DFT results

We ran r²SCAN+rVV10//rev-vdW-DF2 on HCOO adsorbed on the Ru(0001) surface at an ethylbenzene precoverage of 1.3 nm⁻² (1.59 nm² cell, PhEt: ethylbenzene) (remark: the same calculation in rev-vdW-DF2 missed its lab check on clean surfaces; the clean surface's cell may differ in width) and found that its adsorption energy relative to that on the clean surface (positive = destabilized) is -0.08 eV.

We ran RPBE//rev-vdW-DF2 on MoCl4 on C2H5-precovered Mo(110) (3.6 C2H5/nm²) (periodic surface cell of 1.12 square nanometres) (remark: the same calculation in rev-vdW-DF2 missed its lab check on clean surfaces; it may split as it lands; an adsorbed state may be short-lived) and found that its adsorption energy relative to that on the clean surface (positive = destabilized) is 1.58 eV.